DFT results

the gas-phase dissociation BMe(NH2) → B(NH2) + CH3 by r²SCAN-D4//ωB97X-D3(BJ) (remark: not checked against measurements) → 0 K bond dissociation energy 3.14 eV
the reaction HCN* → CH* + N* on Si-terminated ZrSi2(021) (axes c < a < b) by rev-vdW-DF2 (remark: this method missed its lab check) → ETS − EIS, with the adsorbed reactant as initial state 1.24 eV, transition-state level on the energy profile, with the gas-phase reactant as zero -0.57 eV
W(110) with 3.5 F/nm² on the terrace, etch step *WO + *F → WOF(g) (the W is an adatom, and takes F from the terrace), 1.13 nm² surface cell by rev-vdW-DF2//r²SCAN+rVV10 (remark: not checked against measurements; a higher saddle may lie on the way; the open-shell product is less sure; the saddle may be that of another motion) → max_(i<j) (Ej − Ei) along the reaction path, including desorption 6.29 eV
NiAs-type NiSb by r2SCAN meta-GGA (remark: not checked against measurements) → area fraction of open FS sheets 70 %, closed hole pockets, proportion of FS area 21 %, contribution of closed electron sheets to the total Fermi surface area 9 %
diamond cubic Si in Fd-3m, interstitial Cl, net spin 0 μB at charge +1 and 1 μB at charge 0 by r2SCAN meta-GGA (remark: depends on the cell's size; such values missed their lab check) → PL band width W(0 K) for hole capture by the 0 state 0.07 eV
amorphous HfO2 surface with an OH density of 6.7 nm⁻², reaction O-H* + Hf(OtBu)4 → O-Hf(OtBu)3* + tBuOH (Hf(OtBu)4 = tetrakis(tert-butoxo)hafnium) at a full inhibitor layer of aniline (bound by aniline + OH* → C6H6N* + H2O; 4.2 per nm²), 1.19 nm² supercell by HSE06-D3(BJ)//r²SCAN+rVV10 (remark: not checked against measurements; a surface atom is drawn up, over an unknown barrier; one patch of a glass that a learned potential made; the separated products may be too high) → reaction energy including product desorption, relative to the separated reactants 0.98 eV
1,3-cyclohexadiene/Ru(10-11) adsorption system, chd: 1,3-cyclohexadiene by optB88-vdW//rev-vdW-DF2 (remark: the same calculation in rev-vdW-DF2 missed its lab check on binding energies; some starts fell apart, so it may be short-lived) → harmonic-oscillator adsorption free energy at 10 Pa, 200 °C -1.16 eV, harmonic-oscillator adsorption free energy at 10 Pa, 300 °C -0.87 eV, harmonic-oscillator adsorption free energy at 10 Pa, 400 °C -0.57 eV
two-atom system of uncharged Ir and Pb in free space, lowest-lying state found, measured from the free-atom dissociation limit by scalar-relativistic MP2 (remark: not checked against measurements; lacks spin-orbit coupling, which matters here; less sure, as one determinant describes the pair poorly) → pair interaction energy at an interatomic distance of 2.4 Å -3.402 eV
excess carbon atom in a-TaN, in one cell, at the highest saddle of the easiest endless path, with nearby atoms N 1.87, Ta 2.04, Ta 2.05, Ta 2.20 Å away, without zero-point energy by PBEsol on rescaled r²SCAN geometries (remark: not checked against measurements; a most stable site has a host atom moved to another place, and a lower one may have been missed; for H in metallic glasses such barriers are mostly above the measured ones; a learned potential made the glass) → activation energy for diffusion 3.85 eV
alpha-quartz SiO2 in P3221, Se on O's site, net spin 1 μB at charge -1 and 0 μB at charge -2, in a metastable form at charge -2 by DD-r²SCAN (remark: one charge is never the lowest (negative U); it has rearranged away from the named sites; such values missed their lab check) → Franck–Condon shift dFC in charge state -1, from the geometry of charge state -2 3.29 eV, Franck–Condon shift dFC in charge state -2, from the geometry of charge state -1 1.90 eV
clean GaN(0001)-2×2 with Ga adatoms, band of the antisymmetric stretch of H bonded to two Ga (mixed with the symmetric stretch of H bonded to two Ga; one mode per cell) at the reacting site after the step H2(g) → H* + H* (at an adatom and the nearest rest atom (bare Ga and bare Ga)), cell area 1.0 nm² by DFT (PBEsol) (remark: the product may have lower forms) → harmonic wavenumber 1324 cm-1
clean Mo(110) vs. amorphous SiO2 with 4.1 OH/nm², initial uptake of bis(tert-butylimido)bis(dimethylamido)molybdenum after the inhibitor bis(dimethylamino)dimethylsilane (100 Pa; a layer with a one-molecule gap in each cell wherever it stays), precursor supplied at 10 Pa by transition-state theory on optB88-vdW//r²SCAN+rVV10 (no better than guessing on published processes) (remark: r2SCAN+rVV10 missed its lab check on sticking probabilities; first steps on ideal surfaces, not a film's selectivity; one patch of a glass that a learned potential made; the limits are for a further step that takes 1 s or no time; the slab has a lower form; this approach missed its lab check on selectivity; uptake on Mo(110) is rough; uptake on SiO2 is rough) → lower bound on log10(r_uptake on Mo(110) / r_uptake on SiO2) at 250 °C 0.2, lower bound on log10(r_uptake on Mo(110) / r_uptake on SiO2) at 350 °C -1.7, orders of magnitude by which uptake on Mo(110) is faster than on SiO2 at 250 °C, upper limit 4.4, orders of magnitude by which uptake on Mo(110) is faster than on SiO2 at 350 °C, upper limit 5.5
perovskite SrTiO3 with 1 Y for Ti and 1 interstitial H in 4 formula units, lowest arrangement found, stress-free, space group P1 by DFT-LDA (remark: not checked against measurements) → computed band gap 1.82 eV
dissociative ionization of gaseous WCl5(OH2) by electron impact to give WCl5 + H2O⁺ + 2 e⁻ by B2GP-PLYP-D3(BJ)//ωB97X-D3(BJ) (remark: not checked against measurements) → thermodynamic threshold (T = 0 K) 13.09 eV
V_N in a TiN(001)-electrode stack of amorphous HfO2, at interface 1 in the electrode's terminating plane, bound to 5 Ti, defect density 8.6×10¹³ per cm² by r2SCAN meta-GGA (remark: one site in one model; only its sign was checked against measurements) → electron injection barrier shift (positive = EWF increase) -0.05 eV
the reaction Rh(CH2CHCCH2)* → Rh* + CH2CHCCH2* on Rh(211) by optB88-vdW//rev-vdW-DF2 (remark: this method puts whole depositions too far uphill) → ΔE_rxn (species adsorbed separately) 0.28 eV
Br/Pt(111) with 11.2 Br atoms nm⁻² adsorbed on the originally clean surface, reaction HBr(g) → Br(surface) + 1/2 H2(g), 0.80 nm² surface cell by RPBE//r²SCAN+rVV10 (remark: r2SCAN+rVV10 missed its lab check; a rebuilt layer, which a real surface needn't reach; r2SCAN+rVV10's magnetism here may be an artefact) → mean ΔE_rxn from zero up to this coverage -0.06 eV
perovskite SrTiO3 with 1 In_Ti and 1 Ta_Ti substitutions in 8 formula units, zero-stress geometry in P1, lowest-energy atomic arrangement found, axes chosen so that apc ≤ bpc ≤ cpc by r²SCAN+rVV10 (remark: not checked against measurements; functionals give different space groups; omits the quantum motion that keeps real SrTiO3 non-polar; includes local shifts around the defects) → mean Ti polar displacement along the a axis 0.022 Å, mean Ti polar displacement along the b axis 0.028 Å, average polar displacement of Ti along c 0.102 Å
gas-phase electron-impact dissociative ionization e + SiCl3(SH) → SiCl3⁺ + SH + 2e by PBE0-D3(BJ)//ωB97X-D3(BJ) (remark: not checked against measurements) → thermodynamic threshold (T = 0 K) 11.66 eV
single Rh adatom at a close-packed step on the Ta(110) surface by transition-state theory on PBEsol (remark: the same calculation in r2SCAN+rVV10 missed its lab check on barriers; the prefactor is assumed, and may be tenfold off) → per-path rate constant for interlayer exchange down the step at 25 °C 0.0026 s⁻¹, per-path rate constant for interlayer exchange down the step at 100 °C 2.4 s⁻¹, per-path rate constant for interlayer exchange down the step at 250 °C 5800 s⁻¹, per-path rate constant for interlayer exchange down the step at 400 °C 440000 s⁻¹
the reaction cyclo[CH2CH2CH2CHCH2CH2CHCH]* → cod* + H* on Ir(211), cod: 1,5-cyclooctadiene by rev-vdW-DF2 → C-H bond length in the transition state (breaking bond) 1.44 Å, magnitude of the TS imaginary frequency with the slab atoms held fixed 573 cm-1, Bader charge on the adsorbate in the transition state (net) 0.05 e, ZPE(TS) − ZPE(reactant state) -0.07 eV
low-density amorphous InGaZnO4 (4.75 g/cm³), O atom (bonded to 1 In, 1 Ga and 1 Zn; 3.36 Å from the defect) at interstitial H (charge +1; as a hydroxyl; nearest metals Zn at 2.4 Å, In at 2.5 Å, Zn at 2.8 Å, Zn at 2.9 Å and Ga at 3.2 Å) by r2SCAN meta-GGA (remark: not checked against measurements; a learned potential made the glass; includes a lasting rearrangement of the glass; without the cell's charged background, about 0.2 eV higher per unit of positive charge; with the core hole its sign may differ) → ΔEB(O 1s, initial state) with respect to the pristine-film O average 0.42 eV, initial-state ΔBE(O 1s) vs. the same atom without the defect -0.06 eV
4H-SiC(11-20) surface with all other sites capped by H, band of the bend of SiH bonded to three C (mixed with the motion of the slab's own bonds; skeletal bend at C bonded to four Si; the 2nd highest in wavenumber of 3 such; 8 modes per cell) at the reacting site after the step SiH4(g) → SiH3* + H* (at two bonded surface atoms (bare Si and bare C)), cell area 1.1 nm² by r²SCAN+rVV10 (remark: not checked against measurements; the product may have lower forms; less sure, as it couples to atoms that were held) → IR intensity per cell with the field normal to the surface 22 km/mol
two-atom system of uncharged Ga and Hf in free space, lowest-lying electronic state obtained by scalar-relativistic r²SCAN → highest occupied orbital eigenvalue εH at 1.4 Å -4.31 eV, highest occupied orbital eigenvalue εH at 1.5 Å -4.35 eV, highest occupied orbital eigenvalue εH at 1.6 Å -4.40 eV, highest occupied orbital eigenvalue εH at 1.8 Å -4.27 eV, highest occupied orbital eigenvalue εH at 2 Å -4.45 eV, highest occupied orbital eigenvalue εH at 2.2 Å -4.13 eV
sixth transition state in the aqueous cleavage of the Si-N bond of Si(NH2)3-NHSi(NH2)3 (a cluster model of silicon nitride) by HF with H3O⁺, 3 further explicit waters, etchant at 1 mol/L, its parts already together, associative path; at this point: H transfer by ωB97M-V/SMD//B3LYP-D4 → Wiberg index of the scissile Si–N bond to the leaving group 0.55, central Si atomic charge (IAO) 1.78 e, leaving-nitrogen IAO charge -1.04 e
amorphous Ga2O3, O atom (bonded to 3 Ga; 2.55 Å from the defect) at interstitial H (charge +1; as a hydroxyl; nearest metals Ga at 2.4 Å, Ga at 2.5 Å, Ga at 2.6 Å, Ga at 2.6 Å and Ga at 2.7 Å) by LAK on r²SCAN geometries (remark: such values missed their lab check; a learned potential made the glass) → ¹⁷O quadrupole coupling C_Q (eQV_zz/h) 6.52 MHz
amorphous Ga-Zn oxide (Ga:Zn = 1:1), interstitial H (charge 0; as H on metal; nearest metals Zn at 1.8 Å, Ga at 2.6 Å, Ga at 2.7 Å, Ga at 2.8 Å and Ga at 2.9 Å) by HSE06 on r²SCAN geometries (remark: not checked against measurements; a learned potential made the glass; this form is never the stable one in HSE06) → In, Ga and H hyperfine-induced ESR width (SD of the full spectrum about its centre) 20.4 mT, standard deviation of the complete electron paramagnetic resonance line shape from hyperfine coupling to all indium, gallium and hydrogen nuclei but the single largest contributor 1.8 mT, spin participation ratio (as a fraction of a cell of about 160 atoms) 0.027
single V atom on Se-deficient freestanding monolayer 1H-MoSe2, one Se atom removed from the top surface by rev-vdW-DF2 on r²SCAN+rVV10 geometries (remark: the same calculation in r2SCAN+rVV10 missed its lab check) → E_ads at the most favorable site, referenced to the isolated atom, positive for binding 4.33 eV, transition-state energy relative to the isolated atom, for passage through the sheet -2.08 eV, relative energy of the deepest site (zero: adatom on pristine sheet) -2.17 eV, ETS for penetration vs. adatom on the pristine sheet 0.08 eV
gas-phase electron-impact dissociative ionization e + CoI(CO)2 → CoI(CO)⁺ + CO + 2e by PBE0-D3(BJ)//ωB97X-D3(BJ) (remark: not checked against measurements; a ground state's spin is unsure) → thermodynamic threshold (T = 0 K) 9.49 eV
Sr-doped polar orthorhombic Hf0.5Zr0.5O2 (Pca2₁) with Sr on 6.25% of cation sites and charge-compensating vacancies on 3.12% of O sites, (001) growth plane, -2% biaxial strain, disorder represented by a single quasi-random Hf15Zr15Sr2O62 supercell by DFT (PBEsol) (remark: not checked against measurements) → cell length a 5.160 Å, lattice parameter b 4.939 Å, cell parameter c 5.178 Å
gas-phase reaction Bi(NMe2)3 → Bi(NMe2)2 + NMe2 by PBE0-D3(BJ) → Bi-N bond distance to the departing ligand in the reactant complex 2.137 Å, Wiberg-Mayer bond order to the leaving group (total) 0.81, reciprocal of the compliance constant of the bond that breaks 213 N/m, q_Bader(leaving ligand) in the reactant -0.47 e, ΔE_elec for dissociation into unrelaxed fragments 218 kJ/mol
the gas-phase ion-pair formation e⁻ + Mg(NEt2)(OH) → Mg(NEt2)⁺ (rearranged) + OH⁻ + e⁻ by ωB97M-V//ωB97X-D3(BJ) (remark: not checked against measurements) → thermodynamic threshold (T = 0 K) 9.54 eV